{"compound": "nickeline (nickel arsenide)", "space_group": "P6₃/mmc", "system": "neutral V_{Ni} defect, 32-atom host supercell, Ni-rich regime", "method": "LDA", "formation enthalpy [eV]": 0.8}
{"compound": "ScAl₅N₆", "space_group": "R3", "system": "neutral V_{N} defect (site 2 of 4), 24-atom supercell, referenced to the pure elements", "method": "PET-OMat-S (machine-learned potential)", "formation enthalpy [eV]": 4.2}
{"compound": "Mo₆AlPt", "space_group": "Pm-3", "system": "neutral Mo_{Pt} defect, 32-atom supercell, referenced to the pure elements", "method": "PBEsol", "formation enthalpy [eV]": 1.1}
{"compound": "δ-molybdenum mononitride", "space_group": "P6₃mc", "system": "neutral Nᵢ defect, 32-atom host supercell, N-rich regime", "method": "PET-MAD-S 1.6 (machine-learned potential)", "formation enthalpy [eV]": 6.9}
{"compound": "SnSi4C5", "space_group": "R3m", "system": "neutral C interstitial, 30-atom cell, from the pure elements", "method": "PBE", "formation enthalpy [eV]": 5.1}
{"compound": "Li2S", "space_group": "Immm", "system": "neutral S interstitial, under +3.6% of biaxial strain in the (110) plane, 24-atom cell, Li-rich", "method": "PET-OMat-S+D3(BJ) (machine-learned potential)", "formation enthalpy [eV]": 5.3}
{"compound": "Mg3ZnO4", "space_group": "R-3m", "system": "neutral Zn vacancy, 32-atom cell, from the pure elements", "method": "MACE-MPA-0 (machine-learned potential)", "formation enthalpy [eV]": 3.6}
{"compound": "α-Zn3P2", "space_group": "P42/nmc", "system": "neutral P vacancy (site 3 of 3), 40-atom cell, P-rich", "method": "PBEsol", "remark": "doubtful: it includes the strain energy of another functional's geometry", "formation enthalpy [eV]": 2.7}
{"compound": "ordered Ga₀.₅Al₀.₅P₀.₆₂₅As₀.₃₇₅", "space_group": "Cm", "system": "neutral As_{P} defect (site 1 of 5), 32-atom supercell, referenced to the pure elements", "method": "PBEsol", "formation enthalpy [eV]": 0.2}
{"compound": "Mg₃MnZn₂O₆", "space_group": "P3m1", "system": "neutral Mg_{Zn} defect (site 2 of 2), 36-atom supercell, referenced to the pure elements", "method": "r2SCAN", "remark": "not the ground state; doubtful: it includes the strain energy of another functional's geometry", "formation enthalpy [eV]": -2.5}
{"compound": "InHF2", "space_group": "P4/mmm", "system": "neutral H vacancy, 32-atom cell, from the pure elements", "method": "SevenNet-l3i5 (machine-learned potential)", "formation enthalpy [eV]": -0.6}
{"compound": "InAlNSb", "space_group": "P3m1", "system": "neutral In_{Sb} defect, 36-atom supercell, referenced to the pure elements", "method": "r2SCAN", "formation enthalpy [eV]": 0.8}
{"compound": "Li3PS2Se2", "space_group": "P-421m", "system": "neutral Li-on-Se antisite, 32-atom cell, from the pure elements", "method": "PBE+D3", "remark": "doubtful: it includes the strain energy of another functional's geometry", "formation enthalpy [eV]": 0.8}
{"compound": "ordered Cs₀.₅Rb₀.₅Os₂O₆", "space_group": "I-4m2", "system": "neutral V_{O} defect (site 2 of 2), 36-atom supercell, referenced to the pure elements", "method": "PBEsol", "remark": "doubtful", "formation enthalpy [eV]": 3.0}
{"compound": "Hf3NbC4", "space_group": "R-3m", "system": "neutral Nb vacancy, 32-atom cell, from the pure elements", "method": "PBE", "formation enthalpy [eV]": 7.2}
{"compound": "Ti₃NbAl₂C₂", "space_group": "P3m1", "system": "neutral V_{Ti} defect (site 2 of 3), 32-atom supercell, referenced to the pure elements", "method": "PBEsol", "formation enthalpy [eV]": 6.0}
{"compound": "gamma-copper(I) iodide", "space_group": "F-43m", "system": "neutral V_{Cu} defect, 32-atom host supercell, I-rich regime", "method": "r2SCAN", "formation enthalpy [eV]": -1.1}
{"compound": "SnSi₄C₃Ge₂", "space_group": "Cm", "system": "neutral V_{C} defect (site 1 of 3), 30-atom supercell, referenced to the pure elements", "method": "AM05", "remark": "doubtful: it includes the strain energy of another functional's geometry", "formation enthalpy [eV]": 1.5}
{"compound": "germanium", "space_group": "R-3m", "system": "neutral Hᵢ defect, +2% biaxial (111) strain, 32-atom supercell, elemental reference states", "method": "PBE", "remark": "doubtful", "formation enthalpy [eV]": 1.1}
{"compound": "ordered Mg₀.₈Zn₀.₂O", "space_group": "R-3m", "system": "neutral Mg_{Zn} defect, 40-atom supercell, referenced to the pure elements", "method": "SevenNet-0 (machine-learned potential)", "formation enthalpy [eV]": -2.8}
{"compound": "GeSi₅", "space_group": "Cmc2₁", "system": "neutral V_{Si} defect (site 5 of 5), 36-atom host supercell, Ge-rich regime", "method": "PBE", "formation enthalpy [eV]": 3.3}
{"compound": "rutile-type cobalt(II) fluoride", "system": "neutral V_{Co} defect, -1.6% biaxial (001) strain, 24-atom supercell, F-rich conditions", "method": "PW91", "remark": "doubtful: it includes the strain energy of another functional's geometry", "formation enthalpy [eV]": -4.5}
{"compound": "ScTiH₄", "space_group": "R-3m", "system": "neutral Sc_{Ti} defect, 24-atom supercell, referenced to the pure elements", "method": "LDA", "remark": "doubtful: it includes the strain energy of another functional's geometry", "formation enthalpy [eV]": -0.6}
{"compound": "MgZnO2", "space_group": "P3m1", "system": "neutral Zn vacancy, 36-atom cell, from the pure elements", "method": "PBEsol", "formation enthalpy [eV]": 5.9}
{"compound": "ordered Sn₀.₅Ge₀.₅", "space_group": "P3m1", "system": "neutral V_{Ge} defect (site 3 of 4), 32-atom host supercell, Ge-rich regime", "method": "LDA", "formation enthalpy [eV]": 1.5}
{"compound": "ordered W₀.₅Mo₀.₅S₀.₅Se₁.₅", "space_group": "P3m1", "system": "neutral V_{S} defect, 24-atom supercell, referenced to the pure elements", "method": "LDA", "remark": "doubtful: it includes the strain energy of another functional's geometry", "formation enthalpy [eV]": 3.8}
{"compound": "InAlAsP", "space_group": "Pmm2", "system": "neutral P vacancy, 32-atom cell, from the pure elements", "method": "PBEsol", "formation enthalpy [eV]": 3.2}
{"compound": "TiIrO₄", "space_group": "I-4m2", "system": "neutral Ti_{Ir} defect, 30-atom supercell, referenced to the pure elements", "method": "PET-OMat-S (machine-learned potential)", "formation enthalpy [eV]": -7.7}
{"compound": "W3MoS8", "space_group": "Pmm2", "system": "neutral Li interstitial, 24-atom cell, from the pure elements", "method": "r2SCAN", "remark": "doubtful: it includes the strain energy of another functional's geometry", "formation enthalpy [eV]": -0.3}
{"compound": "Al₃PAs₂", "space_group": "Imm2", "system": "neutral V_{P} defect, 30-atom supercell, referenced to the pure elements", "method": "r2SCAN+rVV10", "remark": "doubtful: it includes the strain energy of another functional's geometry", "formation enthalpy [eV]": 4.9}
{"compound": "bismuth oxysulfide", "space_group": "I4/mmm", "system": "neutral V_{S} defect, 25-atom supercell, referenced to the pure elements", "method": "PBEsol", "formation enthalpy [eV]": 2.7}
{"compound": "Lu₃GaO₆", "space_group": "R-3", "system": "neutral V_{Ga} defect (site 2 of 2), 40-atom supercell, referenced to the pure elements", "method": "PBEsol", "formation enthalpy [eV]": 9.1}